Computed values

| Crystal | Space group | System | observed | Functional | Result |
|---|---|---|---|---|---|
| In3 O6 Ti1 | No. 146 | +3.6% [112̄0] uniaxial strain | - | DFT-LDA | calculated bandgap 0.00 eV |
| Ge1 N4 Si2 | No. 160 | +3% [0001] uniaxial strain | - | DFT-LDA | direction-averaged optical dielectric constant 6.000 |
| Bi1 Ga2 In1 O6 | No. 164 | - | - | LAK | electron effective mass 0.28 mₑ |
| lead(II) selenide | No. 194 | - | PbSe (phase not stated): band gap 0.26 eV (298 K, direct, at L, optical absorption) | HSE | calculated bandgap 1.76 eV |
| Al3As2Sb | P3m1 | - | - | PBE0@PBE | calculated bandgap 1.71 eV |
| As1 In2 P1 | No. 115 | 0.5 GPa | - | DFT-LDA | calculated bandgap 0.00 eV |
| ferroelectric lithium tantalate | No. 161 | ε_biax = +1.5% in the (0001) plane | unstrained LiTaO3 (R3c): a = 5.143, c = 13.756 Å (single crystal); unstrained LiTaO3 (trigonal, R3c): density 7.454 g/cm³ (298 K, X-ray density) | GGA-PBEsol | unit-cell parameter a 5.221 angstrom; c-axis lattice parameter 13.65 angstrom; mass density 7.289 g/cm^3; mean nearest-neighbour distance 1.959 angstrom; shortest center-to-vertex distance in the Ta coordination polyhedron 1.928 angstrom; maximum distance from Ta to its first-shell neighbors 2.059 angstrom |
| As6 Co1 Pt3 Sr1 | No. 15 | - | - | GGA-PBE | calculated k-mesh bandgap (can be wider than the actual bandgap, values under 0.1 eV given as 0) 0.00 eV |